DFT results

With optB88-vdW, we obtain for Ni8Al4Bi3Sb (Cm, monoclinic) a N(E) within ~0.4 eV of EF of 0.558 states/eV per atom and a mixing energy relative to Ni2AlBi and Ni2AlSb in the Pmn21 structure of 11.62 meV/atom.